Simulation summary

| Compound | Symmetry | Theory | Remark | Result | observed |
|---|---|---|---|---|---|
| monoclinic CdZnMgO3 | Cm, #8 | HSEsol | - | theoretical band gap 2.29 eV | - |
| orthorhombic dicobalt carbide | Pnnm, #58 | GGA-PBE | doubtful: it includes the strain energy of another functional's geometry | formation energy from the elements 0.08 eV per atom | formation enthalpy 16.8 kJ/mol (298 K) |